Calculated properties

HSEsol gives LaSnSe [P4/nmm] a DOS near EF (about ±0.4 eV) of 0.358 states/eV per atom.

BEEF-vdW predicts that a neutral arsenic vacancy (VAs) (site 2 of 6) in In8PAs6Sb [Cm, No. 8] (pure-element reservoirs, 32-atom supercell) (remark: doubtful: it includes the strain energy of another functional's geometry) has an E_f of 1.76 eV.

SevenNet-0 (machine-learned potential) gives the (10-10) surface of Hf2Mn3Ge [P6_3/mmc, No. 194] (thickness t = 12.8 Å) an E_surf of 2.06 J/m².

HSE06 gives the (001) surface of Au5Cu6Zn [Immm, No. 71] (thickness t = 17.7 Å) a work function Φ of 4.65 eV.

PBEsol+DMFT gives Nb3Au [Pm-3n] a largest persistent d-electron local moment in the paramagnet of 0.208 Bohr magnetons and a max. d-shell μ_inst of 1.757 Bohr magnetons.

r2SCAN+rVV10 gives Pd5Cd [C2/m, No. 12] a DOS near EF (about ±0.4 eV) of 1.157 states/eV per atom.

r2SCAN+D3(BJ) gives K2H2SSe [P-1, No. 2] (remark: doubtful: it includes the strain energy of another functional's geometry) a ΔEf of -0.90 eV atom⁻¹.

PET-OMat-S (machine-learned potential) gives Ir3Co4 [I4/mmm] a ΔEf of 0.06 eV atom⁻¹.

MACE-MPA-0+D3(BJ) (machine-learned potential) gives a zirconium-for-scandium substitution (ZrSc) in ScSCl [Pmmn, No. 59] (1 out of 8) a substitutional energy of 0.85 eV.

vdW-DF3-opt2 gives the (10-10) surface of Y3Ni2CuAl3 [P-62m, No. 189] (thickness t = 12.1 Å) a DOS near EF (about ±0.2 eV) of 0.777 states/eV per atom.

HSE12 predicts that a sheet of CdI2-type CaI2 [P-3m1] (2 layers) has a calculated Eg^dir of 5.827 eV.

r2SCAN+SOC gives a neutral hafnium-on-niobium antisite defect (HfNb) in HfTa4Nb2C7 [P-1, No. 2] (pure-element reservoirs, 28-atom supercell) an E_f of -0.98 eV.